An O atom (bonded to 1 In and 2 Zn; 3.50 Å from the defect) at an O vacancy holding one H (charge -1; as H on metal; the missing O was bonded to 1 Ga and 3 Zn; nearest metals Zn at 2.0 Å, Ga at 2.2 Å, Zn at 2.5 Å, Zn at 2.5 Å and Zn at 2.7 Å) in low-density a-InGaZnO4 (ρ = 5.53 g/cm³) was studied in r2SCAN (remark: such values missed their lab check; a learned potential made the glass; it may ionize in a larger cell; metals trap two of the electrons, and in HSE06 such forms are almost never as stable as charge +1; the sign means little, as η is near 1), where its ¹⁷O QCC (C_Q) equals 4.64 MHz and its quadrupole asymmetry parameter η equals 0.90.